- CdTi4SnC2 [P-6m2]: DFT (PBEsol) (remark: without LO-TO splitting) highest optical phonon frequency at Γ 641 cm^-1
- W2MoS3Se3 [Cm, monoclinic]: PET-OMAD-S+D3(BJ) (machine-learned potential) bulk elastic modulus 77 GPa
- Ba3CaO4 [Cmmm, orthorhombic], in the Sr3CaO4 lattice: hybrid DFT (HSE06) theoretical band gap 2.31 eV
- FeCoNi2 [P4/mmm, tetragonal], +2% equibiaxial strain in (001): DFT (PBEsol) (remark: without LO-TO splitting) highest optical phonon frequency at Γ 275 cm^-1
- Mo3Ru [P4/mmm, tetragonal], in the Ta3Ru lattice: TPSS theoretical band gap 0.00 eV; vs experiment: unstrained Mo3Ru (A15, Pm-3n): band gap 0 eV (a metal, no gap)
- Ba4Pt [P2/m, monoclinic]: DFT (r2SCAN) average volume per atom 54.9 Å^3/atom
- SrMoAsO6 [P312, trigonal]: DFT (r2SCAN) average volume per atom 13.4 Å^3/atom
- Ta3NbMo2 [P4/mmm, tetragonal]: MACE-MPA-0 (machine-learned potential) ΔH_f -0.13 eV atom⁻¹
- ScAlPAs [Cc, monoclinic]: DFT (r2SCAN) average electron effective mass 1.50 m_e
- La3FeBi [R3m, rhombohedral], +1% equibiaxial strain in (0001): MACE-MPA-0 (machine-learned potential) lowest q = 0 optical phonon frequency ν_opt (minus sign if imaginary) 25.01 cm^-1
- Ga3AlNSb3 [Pmm2]: rev-vdW-DF2 average volume per atom 24.7 Å^3/atom
- Sc4GaPS2 [P2/m, monoclinic]: DFT (PBEsol) DOS within ~0.2 eV of E_F 0.311 states/eV per atom, shear modulus (VRH average) 52.95 GPa, Hill-averaged Young's modulus 134.0 GPa, Voigt-Reuss-Hill Poisson ratio ν_VRH 0.265, longitudinal wave velocity of the polycrystalline aggregate 6.472 km/s, polycrystalline transverse sound velocity 3.658 km/s